Compound & Space group & Case & experimental value & Method & Remark & Result \\
\hline
cinnabar-phase cadmium telluride & - & +1% strain along [1$\bar{1}$00], no Poisson relaxation & unstrained CdTe (phase not stated): band gap 1.5 eV (bulk crystal) & DFT (r2SCAN) & - & calculated energy gap 0.6 eV \\
Au$_{2}$TiAl & Fm$\bar{3}$m, no. 225 & with the lattice vectors of Zr$_{2}$TiAl & - & PET-OMat-S (machine-learned potential) & without LO-TO splitting & highest optical phonon frequency at Γ 114 1/cm \\